DFT results

InAlP2 (P-4m2) with 1.56% of the P sites occupied by Ge (3.4×10²⁰ cm⁻³), non-SOC calculation, ordered alloy host at its undoped r2SCAN lattice constants, periodic neutral impurity array
functional: LAK on r²SCAN geometries
remark: not checked against measurements
calculated minority-channel Ge p gap-level centroid, E − E_VBM: 0.66 eV
calculated minority-spin Ge p gap-level bottom above the VBM: 0.59 eV
calculated top of the minority-spin Ge p level in the gap above the valence band edge: 0.80 eV
occupancy of the minority-spin Ge p-like gap state: 0.0 %
fraction on the germanium atom of the minority-spin Ge p level in the gap: 28 %